Calculated properties

## O at the bcc W Σ9 (221)[1-10] symmetric tilt GB, solute at its minimum-energy site, area per solute 0.90 nm²
DFT-r2SCAN results
shortest O-W distance from the solute: 2.04 Å
Bader charge of the O solute: -1.28 e
Voronoi volume of the O solute: 11.4 Å³